Calculated properties

Q: What does binary-encounter-Bethe (BEB) theory on G0W0 levels//ωB97X-D3(BJ) give for gaseous H2NO (name: aminoxyl radical) (remark: not checked against measurements)?
A: The electron-impact ionization rate constant (Maxwellian EEDF, T_e = 2 eV) is 8.9e-17 m³/s, the electron-impact ionization rate constant (Maxwellian EEDF, T_e = 3 eV) is 7.2e-16 m³/s, the electron-impact ionization rate constant (Maxwellian EEDF, T_e = 5 eV) is 4.8e-15 m³/s and the electron-impact ionization rate constant (Maxwellian EEDF, T_e = 10 eV) is 2.6e-14 m³/s.

Q: What does binary-encounter-Bethe (BEB) theory on G0W0 levels//ωB97X-D3(BJ) give for gaseous TaCl4(NHMe) (name: tetrachloro(methylamido)tantalum) (remark: not checked against measurements)?
A: The electron-impact ionization rate constant (Maxwellian EEDF, T_e = 2 eV) is 4.4e-16 m³/s, the electron-impact ionization rate constant (Maxwellian EEDF, T_e = 3 eV) is 4.3e-15 m³/s, the electron-impact ionization rate constant (Maxwellian EEDF, T_e = 5 eV) is 3.1e-14 m³/s and the electron-impact ionization rate constant (Maxwellian EEDF, T_e = 10 eV) is 1.7e-13 m³/s.

Task: estimate the binary-encounter-Bethe (BEB) theory on G0W0 levels//ωB97X-D3(BJ) result for gaseous Hf(SiCl3)Cl3 (name: trichloro(trichlorosilyl)hafnium) (remark: not checked against measurements).
Answer: electron-impact ionization rate constant (Maxwellian EEDF, T_e = 2 eV) 4.7e-16 m³/s, electron-impact ionization rate constant (Maxwellian EEDF, T_e = 3 eV) 4.7e-15 m³/s, electron-impact ionization rate constant (Maxwellian EEDF, T_e = 5 eV) 3.5e-14 m³/s and electron-impact ionization rate constant (Maxwellian EEDF, T_e = 10 eV) 1.9e-13 m³/s

Task: estimate the binary-encounter-Bethe (BEB) theory on G0W0 levels//ωB97X-D3(BJ) result for gaseous CuCl (name: copper monochloride) (remark: not checked against measurements).
Answer: electron-impact ionization rate constant (Maxwellian EEDF, T_e = 2 eV) 2e-16 m³/s, electron-impact ionization rate constant (Maxwellian EEDF, T_e = 3 eV) 1.5e-15 m³/s, electron-impact ionization rate constant (Maxwellian EEDF, T_e = 5 eV) 9.2e-15 m³/s and electron-impact ionization rate constant (Maxwellian EEDF, T_e = 10 eV) 4.5e-14 m³/s

Q: What does binary-encounter-Bethe (BEB) theory on G0W0 levels//ωB97X-D3(BJ) give for gaseous FeH2(CO)4 (name: tetracarbonyldihydridoiron) (remark: not checked against measurements)?
A: The electron-impact ionization rate constant (Maxwellian EEDF, T_e = 2 eV) is 2.6e-16 m³/s, the electron-impact ionization rate constant (Maxwellian EEDF, T_e = 3 eV) is 2.2e-15 m³/s, the electron-impact ionization rate constant (Maxwellian EEDF, T_e = 5 eV) is 1.5e-14 m³/s and the electron-impact ionization rate constant (Maxwellian EEDF, T_e = 10 eV) is 8.9e-14 m³/s.

Q: What does binary-encounter-Bethe (BEB) theory on G0W0 levels//ωB97X-D3(BJ) give for gaseous TeBr2 (name: tellurium dibromide) (remark: not checked against measurements)?
A: The electron-impact ionization rate constant (Maxwellian EEDF, T_e = 2 eV) is 7.8e-16 m³/s, the electron-impact ionization rate constant (Maxwellian EEDF, T_e = 3 eV) is 5.3e-15 m³/s, the electron-impact ionization rate constant (Maxwellian EEDF, T_e = 5 eV) is 2.9e-14 m³/s and the electron-impact ionization rate constant (Maxwellian EEDF, T_e = 10 eV) is 1.3e-13 m³/s.

Q: What does binary-encounter-Bethe (BEB) theory on G0W0 levels//ωB97X-D3(BJ) give for gaseous LuMe (name: methyllutetium) (remark: not checked against measurements)?
A: The electron-impact ionization rate constant (Maxwellian EEDF, T_e = 2 eV) is 1.7e-15 m³/s, the electron-impact ionization rate constant (Maxwellian EEDF, T_e = 3 eV) is 7.2e-15 m³/s, the electron-impact ionization rate constant (Maxwellian EEDF, T_e = 5 eV) is 2.7e-14 m³/s and the electron-impact ionization rate constant (Maxwellian EEDF, T_e = 10 eV) is 9.3e-14 m³/s.

Q: What does binary-encounter-Bethe (BEB) theory on G0W0 levels//ωB97X-D3(BJ) give for gaseous Fe(CO)4(PH3) (name: tetracarbonyl(phosphine)iron) (remark: not checked against measurements)?
A: The electron-impact ionization rate constant (Maxwellian EEDF, T_e = 2 eV) is 6.1e-16 m³/s, the electron-impact ionization rate constant (Maxwellian EEDF, T_e = 3 eV) is 3.9e-15 m³/s, the electron-impact ionization rate constant (Maxwellian EEDF, T_e = 5 eV) is 2.3e-14 m³/s and the electron-impact ionization rate constant (Maxwellian EEDF, T_e = 10 eV) is 1.2e-13 m³/s.

Task: estimate the binary-encounter-Bethe (BEB) theory on Hartree-Fock orbitals with an ωB97M-V threshold result for gaseous TaO(OH)(OtBu)2 (name: bis(tert-butoxo)(hydroxo)oxotantalum) (remark: not checked against measurements).
Answer: electron-impact ionization rate constant (Maxwellian EEDF, T_e = 2 eV) 2.9e-16 m³/s, electron-impact ionization rate constant (Maxwellian EEDF, T_e = 3 eV) 3.2e-15 m³/s, electron-impact ionization rate constant (Maxwellian EEDF, T_e = 5 eV) 2.7e-14 m³/s and electron-impact ionization rate constant (Maxwellian EEDF, T_e = 10 eV) 1.7e-13 m³/s

Task: estimate the binary-encounter-Bethe (BEB) theory on G0W0 levels//ωB97X-D3(BJ) result for gaseous GaMe3(NH3) (name: amminetrimethylgallium) (remark: not checked against measurements).
Answer: electron-impact ionization rate constant (Maxwellian EEDF, T_e = 2 eV) 5.5e-16 m³/s, electron-impact ionization rate constant (Maxwellian EEDF, T_e = 3 eV) 4e-15 m³/s, electron-impact ionization rate constant (Maxwellian EEDF, T_e = 5 eV) 2.5e-14 m³/s and electron-impact ionization rate constant (Maxwellian EEDF, T_e = 10 eV) 1.2e-13 m³/s

Task: estimate the binary-encounter-Bethe (BEB) theory on G0W0 levels//ωB97X-D3(BJ) result for gaseous AlMe2(iBu) (name: isobutyldimethylaluminium) (remark: not checked against measurements).
Answer: electron-impact ionization rate constant (Maxwellian EEDF, T_e = 2 eV) 5.1e-16 m³/s, electron-impact ionization rate constant (Maxwellian EEDF, T_e = 3 eV) 4.4e-15 m³/s, electron-impact ionization rate constant (Maxwellian EEDF, T_e = 5 eV) 3e-14 m³/s and electron-impact ionization rate constant (Maxwellian EEDF, T_e = 10 eV) 1.6e-13 m³/s

Task: estimate the binary-encounter-Bethe (BEB) theory on G0W0 levels//ωB97X-D3(BJ) result for gaseous MgHCl (name: chlorohydridomagnesium) (remark: not checked against measurements).
Answer: electron-impact ionization rate constant (Maxwellian EEDF, T_e = 2 eV) 2.2e-16 m³/s, electron-impact ionization rate constant (Maxwellian EEDF, T_e = 3 eV) 1.9e-15 m³/s, electron-impact ionization rate constant (Maxwellian EEDF, T_e = 5 eV) 1.2e-14 m³/s and electron-impact ionization rate constant (Maxwellian EEDF, T_e = 10 eV) 5.9e-14 m³/s